DFT results

GeClF (space group P1) | r2SCAN+rVV10 | mean Ge Bader volume 19.3 Å3 | mean Cl Bader volume 30.6 Å3 | mean F Bader volume 14.4 Å3
Ba$_4$PbTeBr$_2$ (space group P2/m) | r2SCAN+rVV10 | mean net atomic charge of Ba from Bader analysis 1.31 e | mean net atomic charge of Pb from Bader analysis -2.02 e | mean net atomic charge of Te from Bader analysis -1.44 e | mean net atomic charge of Br from Bader analysis -0.90 e
Zn$_2$CrV$_3$O$_8$ (space group R-3) | r2SCAN+U | conduction-band density-of-states effective mass 11 m₀ | conduction band effective density of states N$_c$ at 300 K 8.8e+20 per cm³ | gap to the next-higher conduction band in the same spin channel 0.01 eV | exchange splitting between the conduction band minima of the two spin channels 0.76 eV | valence-band hole effective mass 5.8 m₀ | m$_{dh}$* 9.5 m₀
La$_2$AgAl (space group Pmm2) | r²SCAN | ε$_2$ at 3 eV excluding the intraband (Drude) term 11 | ε$_2$ at 5 eV excluding the intraband (Drude) term 5.8
LaNiIrGe2 (space group P4/nmm) | r²SCAN | zz component of the La electric-field-gradient tensor in its principal axis system -0.95 ×10²¹ V/m² | quadrupole asymmetry parameter for lanthanum 0.00 | unsigned quadrupole coupling constant (QCC) of La 4.73 MHz | highest NQR transition frequency for La 1.01 MHz | zz component of the Ni electric-field-gradient tensor in its principal axis system -1.82 ×10²¹ V/m² | quadrupole asymmetry parameter for nickel 0.00
AgTeS2O8 (space group C2/m) | r2SCAN+rVV10 | spacing between the uppermost valence band and the next one of like spin 0.01 eV
Ti$_3$Ru$_2$Au (space group P4/mmm) | r²SCAN | ε′(633 nm) 7.1 | dielectric loss factor ε″ at 633 nm wavelength 27
DyPo (space group Fm-3m) | r2SCAN+rVV10 | ε′(633 nm) -1.4 | dielectric loss factor ε″ at 633 nm wavelength 4.1